Calculated properties

Q: What does PET-OMAD-S (machine-learned potential) give for GaSbBP3 [P3m1, trigonal] (remark: doubtful: the cell is unstable against strain in DFT)?
A: The elastic constant C11 is 105.2 GPa, the elastic constant C12 is 33.74 GPa, the elastic constant C13 is 31.95 GPa, the elastic constant C33 is 86.41 GPa and the elastic constant C44 is -21.92 GPa.

Task: estimate the DFT-PBEsol result for BGaP2 [P-4m2, tetragonal].
Answer: shear modulus (Hill average) 83.97 GPa, Young's modulus (Hill average) 203.3 GPa, elastic constant C11 234.4 GPa, elastic constant C12 34.89 GPa and elastic constant C13 72.45 GPa

Q: What does DFT (LDA) give for Nb3VFe4Sb4 [P-43m, cubic] (remark: doubtful: it includes the strain energy of another functional's geometry)?
A: The energy of mixing from NbFeSb and VFeSb in the F-43m structure is 10.40 meV/atom.

Q: What does DFT-PBE give for ordered Sc0.5Al0.5N [P-4m2, tetragonal]?
A: The volume is 12.6 Å³/atom.